Simulation summary

At the PBEsol level, Mo₁₃Nb₃ (space group Amm2) shows a formation energy per atom of -0.06 eV per atom.
According to r2SCAN, NaSb3O4Br2 (space group Amm2) has a formation energy per atom of -1.42 eV per atom.
According to PET-OMAD-S (machine-learned potential), Pt₈MoTa (space group Cmmm) has a formation energy per atom of -0.30 eV per atom.
At the HSE06 level, SrNiCl6 (space group R-3) shows a formation energy per atom of -1.16 eV per atom.